Calculations on Au3Cu3Sn2 (space group Amm2) (-4.5% [010] uniaxial strain, lateral dimensions fixed) with r²SCAN yield a calculated Eg of 0.00 eV. With GGA-PBE, we obtain for MgAg (space group Cmcm) a calculated Eg of 0.00 eV. As measured, MgAg (Pm-3m) has a band gap of 0 eV (metallic, no gap). With GGA-PBE, we obtain for Ru4PtCu4Al3 (space group Cm) (+2% biaxial strain in the (001) plane, other dimensions held) a magnetization M of 0.08 μB per atom. Calculations on wurtzite CdS (space group P63mc) with DFT-LDA yield a calculated minimum direct band gap of 0.774 eV. Experiment gives CdS (P63mc) a band gap of 2.4 eV (295 K). Calculations on ordered Cd0.5Zn0.5Te (space group P3m1) with GLLB-SC yield an electron effective mass m* of 0.09 m_0. Calculations on In2PAs (space group P3m1) (+3% biaxial strain in the (0001) plane) with GFN1-xTB (tight binding) yield an average volume per atom of 28.2 A^3/atom. Calculations on HfRe (space group P-6m2) with GGA-PBE (remark: doubtful) yield an E_form of 0.24 eV atom⁻¹. With PBE+D3(BJ), we obtain for AlB3N4 (space group P-6m2) a cell parameter a of 2.706 angstrom, a c-axis lattice parameter of 13.02 angstrom, a theoretical density of 2.321 g/cm^3 and a mean nearest-neighbor separation of 1.563 angstrom.